Computed values

gaseous CH2 (name: methylene) was studied in ωB97X-D3(BJ), where its Hirshfeld charge on the C atom equals -0.12 e, its Hirshfeld charge on each H atom equals 0.06 e, its Hirshfeld spin population on the C atom equals 1.76 and its Hirshfeld spin population on each H atom equals 0.12.

Within ωB97X-D3(BJ), gaseous COS⁻ (doublet, anion of: carbonyl sulfide) (remark: the ion is at best metastable) is found to have a Hirshfeld charge on the C atom of -0.13 e, a Hirshfeld charge on the O atom of -0.34 e, a Hirshfeld charge on the S atom of -0.53 e, a Hirshfeld spin population on the C atom of 0.53, a Hirshfeld spin population on the O atom of 0.22 and a Hirshfeld spin population on the S atom of 0.25.

Within ωB97X-D3(BJ), gaseous CF⁺ (singlet, cation of: carbon monofluoride) is found to have a Hirshfeld charge on the C atom of 0.68 e and a Hirshfeld charge on the F atom of 0.32 e.

Within ωB97X-D3(BJ), gaseous CHFBr2⁺ (doublet, rearranged, cation of: dibromofluoromethane) is found to have a Hirshfeld charge on the C atom of 0.12 e, a Hirshfeld charge on the H atom of 0.12 e, a Hirshfeld charge on the F atom of 0.01 e, a Hirshfeld charge on each Br atom of 0.38 e, a Hirshfeld spin population on the C atom of 0.02 and a Hirshfeld spin population on the H atom of 0.00.

gaseous CFBr3⁻ (doublet, anion of: tribromofluoromethane) was studied in ωB97X-D3(BJ), where its Hirshfeld charge on the C atom equals -0.04 e, its Hirshfeld charge on the F atom equals -0.10 e, its least positive Hirshfeld charge on one Br atom equals -0.56 e, its most positive Hirshfeld charge on one Br atom equals -0.15 e, its Hirshfeld spin population on the C atom equals 0.41 and its Hirshfeld spin population on the F atom equals 0.04.

gaseous FCO⁺ (singlet, cation of: fluoroformyl radical) was studied in ωB97X-D3(BJ), where its Hirshfeld charge on the C atom equals 0.65 e, its Hirshfeld charge on the O atom equals 0.11 e and its Hirshfeld charge on the F atom equals 0.23 e.

gaseous CFCl3⁺ (doublet, in loosely held pieces, cation of: trichlorofluoromethane) was studied in ωB97X-D3(BJ), where its Hirshfeld charge on the C atom equals 0.25 e, its Hirshfeld charge on the F atom equals 0.08 e, its least positive Hirshfeld charge on one Cl atom equals 0.07 e, its most positive Hirshfeld charge on one Cl atom equals 0.30 e, its Hirshfeld spin population on the C atom equals 0.00 and its Hirshfeld spin population on the F atom equals 0.00.

gaseous CClBr2⁺ (singlet, cation of: dibromochloromethyl radical) was studied in ωB97X-D3(BJ), where its Hirshfeld charge on the C atom equals 0.09 e, its Hirshfeld charge on the Cl atom equals 0.26 e and its Hirshfeld charge on each Br atom equals 0.32 e.